DFT results

1. a-Si3N4 surface model with 4.3 NH2 sites and 4.3 NH sites per nm², etch step (*N)3Si(NH2) + HF(g) → (*N)3SiF + NH3(g) (HF replacing NH2), scission of the 1.73 Å bond at the Si with starting Si-N bonds of 1.73, 1.73, 1.79 and 1.79 Å, in-plane cell area 1.16 nm²: HSE06-D3(BJ)//r²SCAN+rVV10 (remark: not checked against measurements; one patch of a glass that a learned potential made; one site of one small amorphous model; the surface is metastable, as it has a lower form) adsorption energy ΔE_ads of the unreacted species (more negative = more strongly bound) -0.94 eV